Formula; Case; Method; Remark; Result
α-cristobalite SiO2(101) with 4.9 single silanols per nm², after adding 2.5 HCl per nm²; one impact of a neutral 50 eV Ar atom, incident along the normal, aimed at a point 0.1 Å from the highest Si atom, on a line that passes 1.16 Å from H 0.5 Å above the top and 0.81 Å from O 0.1 Å below the top, slab at 0 K, at the moment of the greatest force on the projectile; r2SCAN molecular dynamics; one trajectory, not a mean; "F_projectile 33.7 eV/Å; projectile–O nearest-neighbor distance 1.54 angstrom; kinetic energy E_kin of the bombarding particle 32.62 eV"
fluorinated monoclinic HfO2(-111), with 18.3 F per nm², after adding 6.1 HF per nm²; one impact of a neutral 50 eV Ar atom, incidence along the normal, impact parameter b = 1.11 Å to F at height 1.6 Å above the top and b = 1.72 Å to F at height 1.2 Å above the top, aimed 0.1 Å from the highest Hf atom, slab at 0 K, at maximum projectile force; r2SCAN molecular dynamics; one trajectory, not a mean; "F_projectile 77.3 eV/Å; projectile–Hf nearest-neighbor distance 1.55 angstrom; depth z of the projectile (z = 0 at the topmost host atom, z > 0 below) -1.46 angstrom"